Calculated properties

formula & symmetry & system & method & remark & result \\
\hline
bare Ge(100), with buckled dimers (p(2×2)) versus amorphous SiO2 with 4.1 OH per nm² & - & initial uptake of methylsilane with no inhibitor, precursor at 10 Pa & transition-state theory on rev-vdW-DF2//r2SCAN+rVV10 (no better than guessing on published processes) & this method missed its lab check on sticking probabilities; first steps on ideal surfaces, not a film's selectivity; one patch of a glass that a learned potential made; the limits are for a further step that takes 1 s or no time; the slab has a lower form; this approach missed its lab check on selectivity & lower limit of log10 of the uptake rate on bare Ge over that on SiO2 (400 °C) 4.3; lower limit of log10 of the uptake rate on bare Ge over that on SiO2 (500 °C) 2.2; lower limit of log10 of the uptake rate on bare Ge over that on SiO2 (600 °C) 0.7; upper limit of log10 of the uptake rate on bare Ge over that on SiO2 (400 °C) 5.6; upper limit of log10 of the uptake rate on bare Ge over that on SiO2 (500 °C) 5.0; upper limit of log10 of the uptake rate on bare Ge over that on SiO2 (600 °C) 4.6 \\
gas-phase proton-transfer reaction NbCl5 + H2O2 → Nb(OOH)Cl4 + HCl & - & - & transition-state theory with Eckart tunneling on PW6B95-D3(BJ)//ωB97X-D3(BJ) & the same calculation in ωB97M-V missed its lab check on rates & log10 of the rate constant in cm³ molecule⁻¹ s⁻¹ (100 °C, high-pressure limit) -17.0; log10 of the rate constant in cm³ molecule⁻¹ s⁻¹ (200 °C, high-pressure limit) -16.4; log10 of the rate constant in cm³ molecule⁻¹ s⁻¹ (300 °C, high-pressure limit) -15.9; log10 of the rate constant in cm³ molecule⁻¹ s⁻¹ (400 °C, high-pressure limit) -15.5 \\
the reaction H2* → 2 H* on Ir(111) precovered with 1.2 (MeCp) per nm² & - & 1.61 nm² cell & r2SCAN+rVV10//rev-vdW-DF2 & the same calculation in rev-vdW-DF2 missed its lab check on clean surfaces' barriers; a stray imaginary mode, so a lower structure may lie near; the saddle is mainly another motion than the bond's breaking; the clean surface's cell may differ in width; the clean surface's value is doubtful & energy of the transition state less that on the clean surface, both relative to the gas 0.04 eV \\
amorphous Al2O3 with 7.2 OH per nm² & - & surface O atom (bonded to H and Al, and to Nb of the adsorbate; 0.5 Å below the adsorbate-free surface's top heavy atom) beside intact adsorbed NbCl5, coverage 0.90 per nm² & r2SCAN ΔSCF on r2SCAN+rVV10 geometries & its lab check passed, but had no case like this; one small patch, and a learned potential made the glass; the surface is metastable, as it has a lower form & core-level O 1s binding energy (from the vacuum level of the adsorbate-free surface, calibrated to one measured line) 537.37 eV; core-level O 1s binding-energy shift (relative to the substrate's own line) 1.33 eV; initial-state part of the O 1s shift (relative to the substrate's own line) 1.27 eV; final-state (screening) part of the O 1s shift (relative to the substrate's own line) 0.06 eV \\
P_S in free-standing monolayer 2H-WS2 & - & - & rev-vdW-DF2 & not checked against measurements & formation energy when neutral (from black P and α-S) 2.08 eV \\
SiMe3(NMe2) adsorbed on hydroxylated monoclinic ZrO2(-111), with 4.5 bridging OH per nm² & - & coverage 0.75 per nm², intact & r2SCAN+rVV10 & a bond of the surface opens & deformation energy of the surface 0.39 eV; deformation energy of the adsorbate 0.31 eV; interaction energy of the deformed adsorbate and surface -1.67 eV; nonlocal dispersion term of the adsorption energy -0.59 eV \\
iridium monosilicide(1 0 0) surface & #62 & outer planes as cut: Ir2/Si/Si/Ir2 at depths of 0.0/1.0/1.8/2.8 Å, axes: 5.6 × 3.3 × 6.3 Å & rev-vdW-DF2 & not checked against measurements & surface energy (at mid-range chemical potentials) 3.3 J/m²; surface energy (Si-poor limit) 3.0 J/m²; surface energy (Si-rich limit) 3.6 J/m² \\
dissociative attachment process e + Si(SiCl3)Cl → Cl⁻ + Si(SiCl3) in the gas phase & - & - & PBE0-D3(BJ)//ωB97X-D3(BJ) & not checked against measurements & thermochemical threshold energy at 0 K 0.58 eV \\
bixbyite indium(III) oxide & #206 & N interstitial defect, charge +2, C1 symmetry, local vibrational mode: the 2nd highest of 3, an asymmetric O-N-O stretch & r2SCAN meta-GGA & its lab check passed, but had no case like this & harmonic wavenumber 977 cm-1; harmonic wavenumber (¹⁵N in place of ¹⁴N at the defect's N) 957 cm-1 \\
zinc telluride & #216 & shear displacement of 1/6[11-2] across the (111) slip plane, in the glide set, under 3% tensile strain along the plane's normal, counting the work against that constant stress & HSE06 on r2SCAN geometries & not checked against measurements & unstable stacking fault energy (relaxed only along the normal) 534 mJ/m²; fault energy after the whole slip (relaxed only along the normal) 15.6 mJ/m² \\
quartz (silicon dioxide) & #154 & As on the Si site complexed with an O self-interstitial, charge 0, spin 1/2, about C1 symmetry, nucleus: Si with 4 O at 1.61 Å, 3.25 Å from the atom with the most spin & PBEsol on HSE06 geometries & the isotropic part lacks core polarization & isotropic ²⁹Si hyperfine coupling a 0.27 MHz; axial ²⁹Si hyperfine coupling b (A∥ = a + 2b) -0.39 MHz \\
MoCl4 + (CH3)3CNH2 → Mo((CH3)3CNH)Cl3 + HCl (protonolysis, gas phase) & - & - & ωB97M-V//ωB97X-D3(BJ) & this method missed its lab check on transition metals' reaction enthalpies & reaction enthalpy at 298 K 4.9 kJ/mol; Gibbs energy of reaction at 100 °C and 1 bar 11.1 kJ/mol; Gibbs energy of reaction at 200 °C and 1 bar 13.1 kJ/mol; Gibbs energy of reaction at 300 °C and 1 bar 15.1 kJ/mol; Gibbs energy of reaction at 400 °C and 1 bar 16.9 kJ/mol \\
oxygen vacancy with incorporated hydrogen near the interface between amorphous Al2O3 and the amorphous InGaZnO4 beneath it & - & 1.2 Å into the amorphous Al2O3 from interface 1 & r2SCAN meta-GGA & one site in one model; one charge is only metastable; the passivant doesn't stay bonded at the defect; includes a wider rearrangement of the stack; the same calculation in HSE06 missed its lab check & transition level above valence band of amorphous InGaZnO4 (+3/+2) 3.16 eV \\
OH-terminated disordered RuO2 layer on Ru(0001) at 3.8 OH/nm², modelling native ruthenium oxide & - & reaction O-H* + Hf(NMe2)4 → O-Hf(NMe2)3* + HNMe2 (Hf(NMe2)4 = tetrakis(dimethylamido)hafnium), 1.57 nm² cell & r2SCAN+rVV10 & this method missed its lab check on barriers; a structure isn't fully relaxed; includes a change of the surface's moments; includes a rearrangement of the surface; one patch of a glass that a learned potential made & activation barrier (from the adsorbed state) 0.49 eV \\
reaction Ru(dmbd)(CO)3(g) + 3 O2(g) → Ru(s) + 9 CO(g) + 5 H2(g) & - & dmbd: 2,3-dimethylbutadiene & rev-vdW-DF2 & this method missed its lab check, putting depositions too far uphill & electronic reaction energy -0.99 eV; reaction free energy with each gas at 1 bar (200 °C) -9.10 eV; reaction free energy with each gas at 1 bar (300 °C) -10.50 eV; reaction free energy with each gas at 1 bar (400 °C) -11.91 eV \\
Ti(C2H5)Cl3(ads) → TiCl3(ads) + C2H5(ads) on Al3Ti(110) with Al termination & - & - & RPBE//rev-vdW-DF2 & - & activation barrier from the adsorbed reactant 0.54 eV \\